According to B2GP-PLYP-D3(BJ)//ωB97X-D3(BJ), the gas-phase ion-pair formation e⁻ + 4-CF3C6H4NH2 → C7H4F3⁺ (SMILES FC(F)(F)c1cc[c]cc1) + NH2⁻ + e⁻ (parent molecule: 4-(trifluoromethyl)aniline) (remark: not checked against measurements) has a thermochemical threshold energy at 0 K of 12.50 eV.
According to B2GP-PLYP-D3(BJ)//ωB97X-D3(BJ), the gas-phase ion-pair formation e⁻ + AlF2(NH2) → AlF(NH2)⁺ + F⁻ + e⁻ (remark: not checked against measurements) has a thermochemical threshold energy at 0 K of 10.96 eV.
According to ωB97M-V//ωB97X-D3(BJ), the gas-phase dissociative electron attachment e⁻ + Ru(Me-amd)2(CO) → Ru(Me-amd)(CO)⁻ + Me-amd (Me-amd: N,N'-dimethylacetamidinato) (remark: not checked against measurements) has a thermochemical threshold energy at 0 K of 2.63 eV.
According to r²SCAN-D4//ωB97X-D3(BJ), the gas-phase dissociative electron attachment e⁻ + AsH(NH2) → As(NH2)⁻ + H (remark: not checked against measurements) has a thermochemical threshold energy at 0 K of 2.21 eV.
At the B2GP-PLYP-D3(BJ)//ωB97X-D3(BJ) level, the gas-phase dissociative ionization e⁻ + nBuSH → CH3CH2CH2CH2S + H⁺ + 2 e⁻ (parent molecule: 1-butanethiol) (remark: not checked against measurements) shows a thermochemical threshold energy at 0 K of 17.13 eV.
According to CCSD(T)//ωB97X-D3(BJ), the gas-phase dissociative electron attachment e⁻ + Ge(OH)(OiPr) → Ge(OH)⁻ + OiPr (remark: not checked against measurements) has a thermochemical threshold energy at 0 K of 3.56 eV.
At the ωB97M-V//ωB97X-D3(BJ) level, the electron-induced loss of a singly charged hydrogen cation from gas-phase Ga(O)H leaving neutral GaO and 2 free electrons (remark: not checked against measurements) shows a thermochemical threshold energy at 0 K of 16.39 eV.
At the CCSD(T)//ωB97X-D3(BJ) level, the gas-phase dissociative ionization e⁻ + MoOBr4 → MoOBr3 + Br⁺ + 2 e⁻ (remark: not checked against measurements; some of this molecule's thresholds have a large triples correction) shows a thermochemical threshold energy at 0 K of 13.00 eV.
According to ωB97M-V//ωB97X-D3(BJ), the SeH⁻ + I dissociation channel of electron attachment to an isolated SeHI molecule (remark: not checked against measurements) has a thermochemical threshold energy at 0 K of -0.48 eV.
At the PBE0-D3(BJ)//ωB97X-D3(BJ) level, the gas-phase ion-pair formation e⁻ + Et2O → CH3CH2OCH2⁺ + CH3⁻ + e⁻ (parent molecule: diethyl ether) (remark: not checked against measurements) shows a thermochemical threshold energy at 0 K of 10.53 eV.
According to r²SCAN-D4//ωB97X-D3(BJ), the gas-phase dissociative electron attachment e⁻ + Ru(acac) → Ru⁻ + acac (acac: acetylacetonato) (remark: not checked against measurements; a ground state's spin is unsure; an atom's spin-orbit lowering may be too small) has a thermochemical threshold energy at 0 K of 2.57 eV.
At the CCSD(T)//ωB97X-D3(BJ) level, the gas-phase ion-pair formation e⁻ + Nb(NtBu)H → Nb(NtBu)⁺ + H⁻ + e⁻ (remark: not checked against measurements; some of this molecule's thresholds have a large triples correction) shows a thermochemical threshold energy at 0 K of 8.60 eV.
At the r²SCAN-D4//ωB97X-D3(BJ) level, the electron-induced dipolar dissociation of gaseous Ga(NH$_2$)$_3$ into Ga(NH$_2$)$_2$⁺ and NH$_2$⁻ (remark: not checked against measurements) shows a thermochemical threshold energy at 0 K of 9.77 eV.
According to PBE0-D3(BJ)//ωB97X-D3(BJ), the gas-phase ion-pair formation e⁻ + BH(OiPr) → B(OiPr)⁺ + H⁻ + e⁻ (remark: not checked against measurements) has a thermochemical threshold energy at 0 K of 10.31 eV.
At the r²SCAN-D4//ωB97X-D3(BJ) level, the gas-phase dissociative electron attachment e⁻ + PMe2(NEt2) → PMe2⁻ + NEt2 (remark: not checked against measurements) shows a thermochemical threshold energy at 0 K of 2.11 eV.
At the PBE0-D3(BJ)//ωB97X-D3(BJ) level, the gas-phase dissociative ionization e⁻ + NiCl2(cod) → NiCl(cod)⁺ + Cl + 2 e⁻ (cod: 1,5-cyclooctadiene) (remark: not checked against measurements; a ground state's spin is unsure) shows a thermochemical threshold energy at 0 K of 9.99 eV.
According to PBE0-D3(BJ)//ωB97X-D3(BJ), F-atom loss on electron ionization of gaseous NbF$_2$ (products: NbF⁺ + F + 2 e⁻) (remark: not checked against measurements) has a thermochemical threshold energy at 0 K of 13.83 eV.
According to ωB97M-V//ωB97X-D3(BJ), dissociative electron attachment to gas-phase YI$_2$(OH) forming OH⁻ and YI$_2$ (remark: not checked against measurements) has a thermochemical threshold energy at 0 K of 3.97 eV.
According to r²SCAN-D4//ωB97X-D3(BJ), the gas-phase ion-pair formation e⁻ + PH2(OSiMe3) → PH(OSiMe3)⁺ + H⁻ + e⁻ (remark: not checked against measurements) has a thermochemical threshold energy at 0 K of 10.01 eV.
At the B2GP-PLYP-D3(BJ)//ωB97X-D3(BJ) level, the gas-phase dissociative electron attachment e⁻ + Al(CH2SiMe3)Cl2 → Al(CH2SiMe3)Cl⁻ + Cl (remark: not checked against measurements) shows a thermochemical threshold energy at 0 K of 3.47 eV.
According to ωB97M-V//ωB97X-D3(BJ), the Pt(C$_2$H$_4$)(CO)⁺ + CO + 2e⁻ channel in electron ionization of gas-phase Pt(C$_2$H$_4$)(CO)$_2$ (remark: not checked against measurements; far from the other functionals) has a thermochemical threshold energy at 0 K of 9.33 eV.
According to ωB97M-V//ωB97X-D3(BJ), the gas-phase dissociative electron attachment e⁻ + Ta(NtBu)H → Ta(NtBu) + H⁻ (remark: not checked against measurements; a ground state's spin is unsure; spin-contaminated; lacks the spin-orbit correction) has a thermochemical threshold energy at 0 K of 1.90 eV.
At the r²SCAN-D4//ωB97X-D3(BJ) level, Br-atom loss on electron ionization of gaseous BBrI$_2$ (products: BI$_2$⁺ + Br + 2 e⁻) (remark: not checked against measurements) shows a thermochemical threshold energy at 0 K of 10.96 eV.
According to PBE0-D3(BJ)//ωB97X-D3(BJ), the gas-phase dissociative electron attachment e⁻ + Ag(allyl) → Ag⁻ + allyl (remark: not checked against measurements) has a thermochemical threshold energy at 0 K of 0.02 eV.
According to r²SCAN-D4//ωB97X-D3(BJ), the ScH⁻ + H dissociation channel of electron attachment to an isolated ScH$_2$ molecule (remark: not checked against measurements) has a thermochemical threshold energy at 0 K of 2.07 eV.
According to ωB97M-V//ωB97X-D3(BJ), the gas-phase dissociative electron attachment e⁻ + AsF3 → AsF2 + F⁻ (remark: not checked against measurements) has a thermochemical threshold energy at 0 K of 1.62 eV.
According to r²SCAN-D4//ωB97X-D3(BJ), the electron-induced loss of a singly charged chlorine cation from gas-phase IrOCl$_4$ leaving neutral IrOCl$_3$ and 2 free electrons (remark: not checked against measurements) has a thermochemical threshold energy at 0 K of 14.79 eV.
According to CCSD(T)//ωB97X-D3(BJ), the electron-induced loss of a singly charged chlorine cation from gas-phase BClI$_2$ leaving neutral BI$_2$ and 2 free electrons (remark: not checked against measurements) has a thermochemical threshold energy at 0 K of 17.77 eV.
According to r²SCAN-D4//ωB97X-D3(BJ), the gas-phase dissociative electron attachment e⁻ + FeCl2(CO) → FeCl2⁻ + CO (remark: not checked against measurements) has a thermochemical threshold energy at 0 K of -1.32 eV.
According to PBE0-D3(BJ)//ωB97X-D3(BJ), the gas-phase ion-pair formation e⁻ + SnH3(OSiMe3) → SnH2(OSiMe3)⁺ (rearranged) + H⁻ + e⁻ (remark: not checked against measurements) has a thermochemical threshold energy at 0 K of 8.86 eV.
At the CCSD(T)//ωB97X-D3(BJ) level, the electron-induced loss of a singly charged hydrogen cation from gas-phase IrHCl2 leaving neutral IrCl2 and 2 free electrons (remark: not checked against measurements) shows a thermochemical threshold energy at 0 K of 16.34 eV.
According to r²SCAN-D4//ωB97X-D3(BJ), the gas-phase dissociative electron attachment e⁻ + ZrCpH3 → ZrCpH2 + H⁻ (remark: not checked against measurements) has a thermochemical threshold energy at 0 K of 2.34 eV.